First-principles data

| formula | space group | functional | bipolar splitting [eV] |
|---|---|---|---|
| CuMnO$_4$V | #63 | r2SCAN+U+rVV10 | 0.00 |
| orthorhombic Mn$_3$O$_8$V$_2$ | - | r2SCAN+U | 0.00 |